* W2Zr2S6TeSe, isolated sheet: DFT (r2SCAN) (remark: doubtful: it includes the strain energy of another functional's geometry) ΔE_mix vs. isostructural 2D WZrS3Se and 2D WZrS3Te -0.966 meV atom⁻¹